DFT results

With r2SCAN+rVV10, we obtain for substitutional Ge on the Ga site (site 3 of 4) in CaNi<sub>4</sub>Ga<sub>8</sub> [C2/m, No. 12] (1 in every 16 substituted) a substitution energy of 0.58 eV.